gas-phase dissociation Sc(OH)(OEt)2 → Sc(OH)(OEt) + OEt; ωB97M-V//ωB97X-D3(BJ) (remark: not checked against measurements; a structure keeps a stray imaginary mode); energy required to break the bond at T = 0 K: 4.83 eV
the gas-phase dissociation OsF5 → OsF4 + F; CCSD(T)//ωB97X-D3(BJ) (remark: not checked against measurements; a ground state's spin is unsure); energy required to break the bond at T = 0 K: 3.00 eV
gas-phase dissociation NbCl4(OtBu) → NbCl3(OtBu) + Cl; PBE0-D3(BJ)//ωB97X-D3(BJ) (remark: not checked against measurements); energy required to break the bond at T = 0 K: 3.21 eV
the gas-phase dissociation RhCp(vtms) → Rh(vtms) + Cp, vtms: vinyltrimethylsilane; B2GP-PLYP-D3(BJ)//ωB97X-D3(BJ) (remark: not checked against measurements); energy required to break the bond at T = 0 K: 3.91 eV
gas-phase dissociation V(O)Et3 → VEt3 + O; B2GP-PLYP-D3(BJ)//ωB97X-D3(BJ) (remark: not checked against measurements); energy required to break the bond at T = 0 K: 7.30 eV